{"compound": "LaAsP4", "space_group": "P21/m", "method": "r2SCAN+rVV10", "remark": "no self-trapped carrier was found", "EST (hole) [eV]": 0.00}
{"compound": "AgZn2O(BO3)", "space_group": "P21/c", "method": "r2SCAN+rVV10", "EST (hole) [eV]": 0.83, "position of the hole polaron level relative to the valence band edge [eV]": 1.83}
{"compound": "Ca4ZnO5", "space_group": "C2/m", "method": "r2SCAN", "EST (hole) [eV]": 0.55, "position of the hole polaron level relative to the valence band edge [eV]": 1.57}
{"compound": "Zn2AuBS4", "space_group": "I-42m", "method": "r2SCAN", "remark": "no self-trapped carrier was found", "EST (hole) [eV]": 0.00}
{"compound": "rhombohedral TaCuO₃", "space_group": "R3̄c, no. 167", "method": "r2SCAN", "EST (hole) [eV]": 0.25, "position of the hole polaron level relative to the valence band edge [eV]": 0.64}
{"compound": "tetragonal InMg₂CuSe₄", "space_group": "I4̄2m, no. 121", "method": "r2SCAN", "remark": "no self-trapped carrier was found", "EST (hole) [eV]": 0.00}
{"compound": "tetragonal GaBe₂CuTe₄", "space_group": "I4̄, no. 82", "method": "r2SCAN+rVV10", "remark": "no self-trapped carrier was found", "EST (hole) [eV]": 0.00}
{"compound": "chalcopyrite copper gallium selenide", "space_group": "I4̄2d, no. 122", "method": "r2SCAN", "remark": "no self-trapped carrier was found", "EST (hole) [eV]": 0.00}